DFT results

V2Mn2O7 (space group C2/m, #12), P_O (4-fold site), 1 in 21 by DFT-PBEsol → net μ_spin per cell 29 μB, maximum spin magnetic moment on a single atom 3.732 μB
ordered In0.5Ga0.5Sb (space group P3m1, #156), (11-20)-oriented surface, 8.9 Å film by DFT-PBEsol → surface energy σ 0.4 J/m²